Simulation summary

r2SCAN run on magnesium aluminium oxide spinel [Fd-3m] finished: formation enthalpy = -3.3 eV atom⁻¹ [experiment: formation enthalpy -2299.3 kJ/mol (spinel, 298 K)]
PBEsol+DMFT at 600 K with a fixed double counting, paramagnetic run on tetragonal Co4Fe3Ge [P4/mmm] finished: DMFT-calculated electronic gap of the paramagnet = 0.0 eV, largest instantaneous local magnetic moment along one axis from DMFT = 2.76 μB, max. long-lived local moment mz (DMFT, PM phase) = 2.50 μB
r²SCAN+U run on cubic BiCu7O12 [Im-3] finished: tensile strain at maximum stress = 12 %, ideal strength in ⟨100⟩ tension = 19.1 GPa
r2SCAN run on orthorhombic LaPt2 [Cmmm] finished: density = 12.77 g cm⁻³, energy above the lowest-energy combination of other phases = 69 meV per atom, E_coh per atom = 6.20 eV atom⁻¹, N(EF) = 0.67 per eV per atom
diffusion Monte Carlo on cohesion (with LDA's fixed nodes, against r²SCAN) run on quartz (silicon(IV) oxide) [P3221] finished: DMC correction to the cohesive energy = 0.03 eV atom⁻¹
r2SCAN run on tetragonal zinc indium selenide [I-4] finished: formation enthalpy = -0.8 eV atom⁻¹
HSE06 run on GaAlAsP [Cc] finished: calculated smallest direct band-gap energy Eg,dir = 2.13 eV
r2SCAN run on cubic CGeMn3 [Pm-3m] finished: formation enthalpy = -0.1 eV atom⁻¹
r2SCAN run on TiAl2 [Cmmm], (131) surface finished: vacuum work function = 4.5 eV
HSE06+D3 run on rhombohedral GeO3Zr [R-3] finished: calculated smallest direct band-gap energy Eg,dir = 3.69 eV, density = 4.66 g cm⁻³, energy above the lowest-energy combination of other phases = 309 meV per atom
r²SCAN+DMFT at 600 K with a fixed double counting, paramagnetic run on orthorhombic Fe3Ge2Pb [Cmmm], double counting: fixed, kelvin: 600 finished: DMFT-calculated electronic gap of the paramagnet = 0.0 eV, max. long-lived local moment mz (DMFT, PM phase) = 1.33 μB, largest instantaneous local magnetic moment along one axis from DMFT = 2.10 μB
r2SCAN run on L12 GeNi3 (110) surface finished: vacuum work function = 4.7 eV